Crystal  Space group  Theory  Spectral reflectance R(λ) at 450 nm [%]  Spectral reflectance R(λ) at 550 nm [%]  Spectral reflectance R(λ) at 633 nm [%]  Spectral reflectance R(λ) at 650 nm [%]
RuIrTe4  P2/m  r2SCAN  48  47  46  45
YNi4Ag  F-43m  r2SCAN  51  64  66  66